First-principles data

## orthorhombic Sr5Tl3 (space group Fmmm), neutral Tl monovacancy (V_Tl) (site 1 of 3), 32-atom cell
DFT-PBEsol results
density of states within about 0.4 eV of the Fermi energy: 1.111 states/eV per atom

## orthorhombic Ti3InO (space group Cmcm)
DFT-r2SCAN results
density of states within about 0.4 eV of the Fermi energy: 0.602 states/eV per atom

## tetragonal TaNb6Pd (space group I4/mmm)
BEEF-vdW results
density of states within about 0.4 eV of the Fermi energy: 0.944 states/eV per atom

## tetragonal ordered PdNiGe0.5Si0.5 (space group P4mm), substitutional Fe on the Ni site (Fe_Ni), 1 in 8
TASK results
density of states within about 0.4 eV of the Fermi energy: 0.293 states/eV per atom

## Zr5Ga2C3 (space group C2/m), Al substituting for Ga, 1 in 6
DFT-HSE06 results
density of states within about 0.4 eV of the Fermi energy: 0.244 states/eV per atom

## PdIn (space group Pm-3m), Nb substituting for In, 1 in 16
DFT-r2SCAN results
density of states within about 0.4 eV of the Fermi energy: 0.433 states/eV per atom

## hexagonal MgZr4InC2 (space group P-6m2)
DFT-r2SCAN results
density of states within about 0.4 eV of the Fermi energy: 0.511 states/eV per atom

## hexagonal trinickel nitride, substitutional P on the N site (P_N), 25% P
SOGGA results
density of states within about 0.4 eV of the Fermi energy: 0.673 states/eV per atom